Q: What does DFT (PBEsol) give for C14H14I6Sn in Cc?
A: The electron band mass is 0.37 m₀.

Task: estimate the DFT-LDA result for Li2KICl2 in I-42m.
Answer: electron band mass 0.50 m₀